Within r²SCAN+rVV10, one triplet O2 molecule in vitreous SiO2 (bottleneck aperture in one simulation box, ringed by 7 Si and 7 O atoms, centered 2.1 Å from the closest atom of the empty glass, 2.59 Å O-to-O closest contact) (remark: a learned potential made the glass; the search can miss sites where the gas takes an electron or reacts) is found to have a hop distance over the barrier of 5.3 angstrom, a maximum net displacement of a glass atom in the jump over the barrier of 0.3 angstrom, a saddle-point energy of that single hop relative to its higher-energy endpoint (lower-precision settings) of 0.48 eV and an energy barrier for that single jump from its lower-energy side at coarser settings of 0.64 eV.
One HF molecule in porous organosilicate glass (SiCOH) with two methyl groups to three Si (modelled as Si27C18O45H54) (at one cell's bottleneck, centred 2.26 Å from the nearest atom of the undisturbed glass, closest contact H to H 2.10 Å) was studied in r²SCAN+rVV10 (remark: the glass is a bond-switching model; one of the path's saddles is unconfirmed, so the barrier may be too low; a lower path may be missing), where its hop distance over the barrier equals 1.1 angstrom, its maximum net displacement of a glass atom in the jump over the barrier equals 0.7 angstrom, its saddle-point energy of that single hop relative to its higher-energy endpoint (lower-precision settings) equals 0.10 eV and its energy barrier for that single jump from its lower-energy side at coarser settings equals 0.18 eV.